Computed values

According to HSE06, a slab cut parallel to the (001) plane of AgBS$_{2}$ (~9 Å thick, indexed on the ordered crystal's axes, outermost S replaced by Te) has a computed band gap of 2.4 eV.

At the HSE06 level, an isolated sheet of monoclinic MnCa$_{2}$Br$_{6}$ (C2/m, #12) (2-layer stack) shows a net moment of 0.6 μB per atom.